First-principles data

Q: What does r²SCAN+rVV10 give for a free-standing cubic (P$\bar{4}$3m) ZrO$_2$(111) slab with 5 cation layers (at -4.5% biaxial strain, bare, held to its symmetry) (remark: not checked against measurements; keeps its phase only while its symmetry is held)?
A: The mean M–(μ_3-O) bond distance on the face with negative bound charge is 2.17 angstrom, the avg. O Bader charge (bound to 3 cations, negative polar face) is -1.34 e, the mean M–(μ_4-O) bond distance on the face with negative bound charge is 2.21 angstrom and the avg. O Bader charge (bound to 4 cations, negative polar face) is -1.35 e.